Computed values

* dissociation of adsorbed cyclo[CH(SiH)CHCHCHCH] into adsorbed Cp and SiH on the Ni-terminated (100) surface of δ-Ni2Si (lattice parameters b < a < c): rev-vdW-DF2 (remark: not checked against measurements) energy of reaction with all species adsorbed separately 0.18 eV
* the reaction cyclo[C(CCH3)CCHCHCH]* → cyclo[C(CCH2)CCHCHCH]* + H* on Ni/Si-terminated NiSi(111): RPBE//rev-vdW-DF2 (remark: not checked against measurements) energy of reaction with all species adsorbed separately 0.15 eV
* a-HfO2 with an OH site density of 6.7 sites/nm², reaction PhPO3H2 → C6H6O3P* + H* (by O-H scission; PhPO3H2 = phenylphosphonic acid), 1.19 nm² cell: rev-vdW-DF2//r2SCAN+rVV10 (remark: not checked against measurements; one patch of a glass that a learned potential made) ΔE_rxn (separated reactants → adsorbed products) -2.22 eV
* NH3* + O* → NH2* + OH* on the Si-terminated PtSi(011) surface (b < a < c): r2SCAN+rVV10//rev-vdW-DF2 (remark: not checked against measurements; the surface itself rearranges) energy of reaction with all species adsorbed separately -1.12 eV
* Ge(100)-(2×1), with one H on each dimer atom, reaction Ge-H* + BuSH → Ge-SBu* + H2 (BuSH = butanethiol), 1.28 nm² cell: ωB97M-V//r2SCAN+rVV10 (remark: not checked against measurements) ΔE_rxn (separated reactants → adsorbed products) -0.72 eV, ΔE_r for non-interacting reactants going to non-interacting products -0.66 eV, desorption energy E_des of the gas-phase product 0.06 eV
* surface reaction between Al(CH3)3* and RhCl3* giving Al(CH3)3Cl* and RhCl2* on rhodium (111): rev-vdW-DF2 (remark: this method puts whole depositions too far uphill; a pose with a barely broken bond is lower) energy of reaction with all species adsorbed separately 1.01 eV
* AlH3(N(CH3)3)(ads) → AlH2(N(CH3)3)(ads) + H(ads) on IrAl(110) (Al/Ir-terminated): RPBE//rev-vdW-DF2 (remark: this method puts whole depositions too far uphill; a bond is so stretched that an adsorbate may be little more than its pieces) energy of reaction with all species adsorbed separately -0.15 eV
* hydroxylated m-ZrO2(-111) with 4.5 bridging OH/nm², reaction O-H* + HfCp2Me2 → O-Hf(C5H5)Me2* + CpH (HfCp2Me2 = bis(cyclopentadienyl)dimethylhafnium), 1.33 nm² cell: r2SCAN+rVV10 (remark: not checked against measurements) ΔE_rxn (separated reactants → adsorbed products) -1.15 eV, ΔE_r for non-interacting reactants going to non-interacting products -0.53 eV, overall energy change from isolated reactants to isolated products (with annealing of the surface) -0.70 eV, desorption energy E_des of the gas-phase product 0.62 eV